DFT (PBE) gives the LaNbO8Si2 (100) surface in I-4m2, No. 119 (t_film = 3.5 Å) a conduction band minimum below the vacuum level of 5.39 eV.

HSE06@PBE gives Se_Ga (q = 0) (site 4 of 4) in a sheet of Ga4SSe3 (calculated in a cell of 32 atoms) a calculated maximum gap around the Fermi energy of 1.105 eV, a calculated energy gap between occupied and unoccupied states of 0.609 eV, a total magnetic moment per cell of 1 μB and a maximum spin magnetic moment on a single atom of 0.148 μB.

SevenNet-l3i5 (machine-learned potential) predicts that GeO8SiSn2 in Imm2, No. 44 has a formation enthalpy of -1.78 eV/atom.

BLYP predicts that PtSi2Zr in Pmn21, No. 31 has a density of states within about 0.2 eV of the Fermi energy of 0.277 states/eV per atom.